Simulation summary

Co(10-11) [P63/mmc]/WC(10-11) [P-6m2] stack, fit 4
functional: r²SCAN+rVV10
interface separation energy: 4.69 J/m²
shortest distance across the interface: 2.03 angstrom
ΔΦ (Co relative to WC): 0.615 eV

MoTe2(001) [P21/m]/RbDyS2(0001) [R-3m]
functional: r²SCAN+rVV10 with HSE06 band edges
remark: this method failed a lab check: a barrier's change between two metals on one substrate; 4f levels left out
electron Schottky barrier: 2.87 eV
hole Schottky barrier: 0.270 eV

Ir(111) [Fm-3m]/C(0001) [P63/mmc] stack
functional: r²SCAN+rVV10
interface separation energy: 0.557 J/m²
shortest distance across the interface: 3.41 angstrom
ΔΦ (Ir relative to C): 1.27 eV

trigonal GeSb4Te7
functional: r²SCAN+D4
cell volume per atom: 31.9 Å^3/atom

Hf3Si2(100) [P4/mbm]/CaCl2(010) [Pnnm]
functional: r²SCAN+rVV10 with HSE06 band edges
remark: this method failed a lab check: a barrier's change between two metals on one substrate
electron Schottky barrier: 1.86 eV
hole Schottky barrier: 5.18 eV

Pd13Te3(100) [Fd-3m]/Au(100) [Fm-3m] stack, fit 3
functional: r²SCAN+rVV10
interface separation energy: 2.54 J/m²
shortest distance across the interface: 2.66 angstrom
ΔΦ (Pd13Te3 relative to Au): -0.387 eV

HfSe2/ZrSeS van der Waals heterostructure
functional: r²SCAN+rVV10
binding energy per unit area: 13.6 meV/Å^2
d_interlayer: 3.37 angstrom
interfacial dipole step ΔV: -0.0246 eV

P6/mmm MgB2(10-11) on P4/nmm Ta2Se(001)
functional: r²SCAN+rVV10
interface separation energy: 0.687 J/m²
shortest distance across the interface: 2.35 angstrom
ΔΦ (MgB2 relative to Ta2Se): -0.185 eV

CeO2(111) [Fm-3m] covered by NaYS2(0001) [R-3m]
functional: r²SCAN+rVV10 with HSE06 band edges
valence band offset ΔE_v (positive if lower in CeO2): 2.12 eV
conduction band offset ΔE_c (positive if lower in CeO2): 1.82 eV

ZrTe(10-11) [P-6m2]/Pd2Ge(11-21) [P-62m] stack
functional: r²SCAN+rVV10
interface separation energy: 2.61 J/m²
shortest distance across the interface: 2.70 angstrom
ΔΦ (ZrTe relative to Pd2Ge): -1.76 eV

CdS(111)A [F-43m] covered by Ge2Sb2Te5(0001) [P-3m1]
functional: r²SCAN+rVV10 with HSE06 band edges
valence band offset ΔE_v (positive if lower in CdS): 0.894 eV
conduction band offset ΔE_c (positive if lower in CdS): -0.883 eV

TbAs(100) [Fm-3m]/CuGaO2(01-12) [R-3m]
functional: r²SCAN+rVV10 with HSE06 band edges
remark: this method failed a lab check: a barrier's change between two metals on one substrate; 4f levels left out
electron Schottky barrier: 0.510 eV
hole Schottky barrier: 1.93 eV